Computed values

PET-MAD-S 1.6 (machine-learned potential) predicts that a rhombohedral Sc4AgZn2Al(10-10) slab [No. 166] (6.8 Å film) has a surface formation energy of 1.52 J/m^2. DFT-r2SCAN predicts that the (110) surface of YScAgZn [F-43m] (9.8 Å film) has a surface formation energy of 1.17 J/m^2. MS-B86bl gives a tetragonal In2AlAsSb2(100) slab [No. 119] (8.8 Å film) (remark: doubtful: it includes the strain energy of another functional's geometry) a surface formation energy of 0.43 J/m^2. BLYP predicts that a cubic Ni2As(111) slab [No. 225] (15.6 Å film) (remark: doubtful: it includes the strain energy of another functional's geometry) has a surface formation energy of 0.64 J/m^2. DFT-PBEsol predicts that a trigonal Ta2NbWC2(11-20) slab [No. 156] (7.7 Å film) has a surface formation energy of 3.71 J/m^2. DFT-PBEsol predicts that the (100) surface of YNiGe2 [Cmcm] (4.0 Å film) has a surface formation energy of 1.35 J/m^2. Experiment gives Fe (phase not stated) a mean surface energy of 2.1 J/m² (generally measured just below melting point). DFT-HSE06 gives an A15 Fe(001) slab (5.0 Å film) (remark: doubtful: it includes the strain energy of another functional's geometry) a surface formation energy of 2.04 J/m^2. HISS predicts that a monoclinic FeBi2F8(110) slab [No. 12] (11.5 Å film) (remark: doubtful: it includes the strain energy of another functional's geometry) has a surface formation energy of 0.48 J/m^2.